PBE0-D3(BJ)//ωB97X-D3(BJ) gives the gas-phase ion-pair formation e⁻ + [GaBr3]2 → GaBr3⁺ + GaBr3⁻ + e⁻ (remark: not checked against measurements) a thermochemical threshold energy at 0 K of 9.12 eV.
B2GP-PLYP-D3(BJ)//ωB97X-D3(BJ) predicts that neutral loss of SH on electron ionization of gaseous ZrH3(SH) (products: ZrH3⁺ + SH + 2 e⁻) (remark: not checked against measurements) has a thermochemical threshold energy at 0 K of 11.51 eV.
CCSD(T)//ωB97X-D3(BJ) predicts that gas-phase negative ion formation via e⁻ + C2H3 → C2H2 + H⁻ (parent molecule: vinyl radical) (remark: not checked against measurements) has a thermochemical threshold energy at 0 K of 0.77 eV.
B2GP-PLYP-D3(BJ)//ωB97X-D3(BJ) predicts that the gas-phase dissociative ionization e⁻ + WOCl4(PMe3) → WOCl4 + PMe3⁺ + 2 e⁻ (remark: not checked against measurements) has a thermochemical threshold energy at 0 K of 8.99 eV.